Calculated properties

orthorhombic Cu3PSe4(110) covered by tetragonal In(001)
functional: r2SCAN+rVV10 with HSE06 band edges
remark: this method failed a lab check: a barrier's change between two metals on one substrate
n-type Schottky barrier height: 0.274 eV
p-type Schottky barrier height: 0.797 eV

cubic GaN(110) covered by cubic ScSb(100)
functional: r2SCAN+rVV10 with HSE06 band edges
remark: this method failed a lab check: a barrier's change between two metals on one substrate
n-type Schottky barrier height: 0.774 eV
p-type Schottky barrier height: 2.23 eV

Fm-3m Al(110) on Cmce LaOS(111)
functional: r2SCAN+rVV10 with HSE06 band edges
remark: this method failed a lab check: a barrier's change between two metals on one substrate
n-type Schottky barrier height: 1.17 eV
p-type Schottky barrier height: 1.34 eV

tetragonal AgAlSe2(101) covered by cubic Pb(100)
functional: r2SCAN+rVV10 with HSE06 band edges
remark: this method failed a lab check: a barrier's change between two metals on one substrate
n-type Schottky barrier height: 0.964 eV
p-type Schottky barrier height: 1.35 eV

monoclinic Al2O3(100) covered by cubic Ag(100)
functional: r2SCAN+rVV10 with HSE06 band edges
remark: this method failed a lab check: a barrier's change between two metals on one substrate
n-type Schottky barrier height: 1.95 eV
p-type Schottky barrier height: 4.69 eV
observed: Ag on Al2O3: Schottky barrier for electrons = 2.71 eV (film, 77 K, 2.5 nm thermally grown AlOx tunnel barrier, Fowler-Nordheim tunnelling onset)

Ba on Si(001)
functional: r2SCAN with HSE06 band edges
remark: this method failed a lab check: a barrier's change between two nitrides or other such compounds on Si or Ge
n-type Schottky barrier height: 0.0713 eV
p-type Schottky barrier height: 1.05 eV

monolayer SnSe2 on ZrC(100)
functional: r2SCAN+rVV10 with HSE06 band edges
remark: this method failed a lab check: a barrier's change between two contacts, against spectra
n-type Schottky barrier height: 0.00948 eV
p-type Schottky barrier height: 1.43 eV

Rh in contact with AlGaAs2(110)
functional: r2SCAN with HSE06 band edges
remark: this method failed a lab check: a barrier's change between two contacts on one III–V crystal; this method failed a lab check: a barrier's change between two nitrides or other such compounds on Si or Ge
n-type Schottky barrier height: 0.931 eV
p-type Schottky barrier height: 0.808 eV

monoclinic Al2Ge2O7(11-1) covered by cubic Ag(111)
functional: r2SCAN+rVV10 with HSE06 band edges
remark: this method failed a lab check: a barrier's change between two metals on one substrate
n-type Schottky barrier height: 1.48 eV
p-type Schottky barrier height: 4.18 eV

tetragonal AgAlSe2(110) covered by orthorhombic RuB2(110)
functional: r2SCAN+rVV10 with HSE06 band edges
remark: this method failed a lab check: a barrier's change between two metals on one substrate
n-type Schottky barrier height: 0.549 eV
p-type Schottky barrier height: 1.76 eV

cubic C(100) covered by tetragonal CoPt(100)
functional: r2SCAN+rVV10 with HSE06 band edges
remark: this method failed a lab check: a barrier's change between two metals on one substrate
n-type Schottky barrier height: 4.45 eV
p-type Schottky barrier height: 0.852 eV

cubic InAs(110) covered by monoclinic HfTe3(101), fit 2
functional: r2SCAN+rVV10 with HSE06 band edges
remark: this method failed a lab check: a barrier's change between two metals on one substrate
n-type Schottky barrier height: -0.0430 eV
p-type Schottky barrier height: 0.334 eV

cubic CdO(100) covered by cubic Ra(100)
functional: r2SCAN+rVV10 with HSE06 band edges
remark: this method failed a lab check: a barrier's change between two metals on one substrate
n-type Schottky barrier height: -1.36 eV
p-type Schottky barrier height: 2.24 eV